Computed values

Compound & Symmetry & System & Functional & Remark & Result \\
\hline
sulvanite-type copper tantalum sulfide & - & - & DD-r2SCANH with spin-orbit coupling & - & DD-r2SCANH minimum direct gap minus fundamental gap 0.53 eV \\
CuBC4N4 (copper(I) tetracyanoborate) & P-43m & - & r2SCAN & without LO-TO splitting & highest Γ-point phonon frequency 2315 cm-1 \\
ZnNiGe2O6 & R3 & temperature: 300 & r2SCAN+U & - & 4-phonon to total scattering rate ratio τ_4ph⁻¹/τ_tot⁻¹ for heat-carrying modes (phonon BTE, r2SCAN+U, 300 K) 6.2 %; r2SCAN+U BTE phonon MFP at 50% thermal conductivity accumulation at 300 K 75.6 nm \\
MgGa2SnN4 & I-42m & (102) surface & r2SCAN+rVV10 & - & E_vac − E_VBM 5.1 eV \\